Calculated properties

single gas-phase pair of neutral H and Te atoms, lowest electronic state found, interaction energy divided by the bare nuclear Coulomb repulsion
functional: scalar-relativistic r2SCAN
remark: not checked against measurements
ratio of the interatomic potential to the unscreened nuclear Coulomb repulsion at 0.25 Å: 0.230
ratio of the interatomic potential to the unscreened nuclear Coulomb repulsion at 0.3 Å: 0.186
ratio of the interatomic potential to the unscreened nuclear Coulomb repulsion at 0.35 Å: 0.150
ratio of the interatomic potential to the unscreened nuclear Coulomb repulsion at 0.4 Å: 0.122
ratio of the interatomic potential to the unscreened nuclear Coulomb repulsion at 0.45 Å: 0.0997
ratio of the interatomic potential to the unscreened nuclear Coulomb repulsion at 0.5 Å: 0.0828

single gas-phase pair of neutral Ga and W atoms, lowest electronic state found, interaction energy divided by the bare nuclear Coulomb repulsion
functional: scalar-relativistic r2SCAN
remark: not checked against measurements
ratio of the interatomic potential to the unscreened nuclear Coulomb repulsion at 0.8 Å: 0.0110
ratio of the interatomic potential to the unscreened nuclear Coulomb repulsion at 0.9 Å: 0.00746